First-principles data

PbY2Te4(0 0 1) slab (C2/m), film 20.4 angstroms in thickness by PBEsol -> surface energy per unit area 0.65 J m-2